Calculated properties

PbAt2 (P6_3mc) by CAM-B3LYP → theoretical smallest direct gap 4.532 eV
SrY2F8 (C2/m), under uniaxial strain of -1% in the [001] direction by PBEsol → mean electronic relative permittivity 2.575, long-wavelength refractive index (mean over directions) 1.605
Y2IrSi (Amm2), under uniaxial strain of -2% in the [001] direction by HSE06 → lowest optical phonon at the zone centre (negative if imaginary) 86.27 cm⁻¹
CaIn2O4 (Cmcm), +1.5% biaxial strain in the (100) plane, other dimensions held by SevenNet-l3i5+D3(BJ) (machine-learned potential) → lowest optical phonon at the zone centre (negative if imaginary) 46.59 cm⁻¹